formula & method & remark & migration barrier of the pair of substitutional Mn and a vacancy on Rh sites [eV] \\
\hline
bulk diffusion of Mn in Rh & RPBE & the same calculation in r2SCAN missed its lab check & 1.67 \\